We ran r2SCAN meta-GGA on UCu2P2 (space group P-3m1) and found that its volume is 16.9 Å³/atom. When NaPb4B3N6 (space group Im-3m) is calculated with DFT (PBEsol), the volume is 15.2 Å³/atom. When V5Cr4 intermetallic (space group I4/mmm, tetragonal) is calculated with r2SCAN+rVV10, the volume is 12.2 Å³/atom. We ran r2SCAN meta-GGA on Ir4Co (space group R-3m) and found that its volume is 13.7 Å³/atom. When cadmium mercury sulfide (CdHg2S3) (space group Cc, monoclinic) is calculated with PET-MAD-S 1.6+D3(BJ) (machine-learned potential), the volume is 25.5 Å³/atom. We ran SCAN+rVV10 on Bi4SeS2Te3 (space group Pm, monoclinic) and found that its volume is 30.6 Å³/atom. We ran MACE-MPA-0 (machine-learned potential) on calcium rhodium gallium germanide (CaRh2GaGe) (space group I4mm, tetragonal) and found that its volume is 18.6 Å³/atom. When CaYO2Cl (space group C2/m, monoclinic) is calculated with r2SCAN meta-GGA, the volume is 18.9 Å³/atom.